Calculated properties

Calculations on AlB2-type CaGa₂ in P6/mmm with r2SCAN meta-GGA yield an rms Fermi velocity of 6.14 10⁵ m/s and a ratio of the second-smallest to the smallest plasma frequency of 1.1.
With r2SCAN, from the Fermi surface, we obtain for BaGaMg in P6̄2m an average unscreened plasma frequency of 1.45 eV.
With r2SCAN, for the best-conducting or the mean polarisation, we obtain for CdIn₃₇Rh₅Zn in P1 an energy of the lowest-lying plasmon mode for the most conducting or the mean polarization of 11.86 eV.
With DFT (PBEsol), we obtain for LiSn in P4/mmm a ρ(300 K) of 7.8 uOhm cm. In the lab, LiSn (P2/m) shows a resistivity of 30.1 μΩ cm (323 K, electrical conductivity).
Calculations on fluorite-type copper dialuminide in Fm3̄m with r2SCAN+rVV10 yield a theoretical electronic band gap of 0.00 eV. Measurements on CuAl2 (CuAl2 type, I4/mcm) find a band gap of 0 eV (a metal, no gap).
Calculations on AsGeS in C2/m with DD-RSH-CAM with spin-orbit coupling yield a theoretical bandgap difference (lowest direct − fundamental, DD-RSH-CAM) of 0.03 eV.
With at 0 K, the Pockels tensor, we obtain for Br₃ClF₂Rb₂ in P4/nmm a largest component of the clamped Pockels tensor of 0.00 pm/V, a maximum clamped n³r/ε (ε along the applied field) of 0.00 pm/V and a clamped n³r along the optimal direction of 0.0 pm/V.
With r2SCAN meta-GGA, we obtain for Hf2NiH2 in I4/mmm a crystallographic density Dx of 11.96 g cm⁻³, a decomposition energy (negative if stable) of 58 meV per atom, an atomisation energy per atom of 4.87 eV/atom and a Fermi-level density of states of 0.67 per eV per atom.